Calculated properties

formula	symmetry	theory	m_e* [m_e]
C15H15N3O5S	P-1	r2SCAN+rVV10	23.00
monoclinic C6H12MnN8O2	C2/c, No. 15	r2SCAN+rVV10	5.70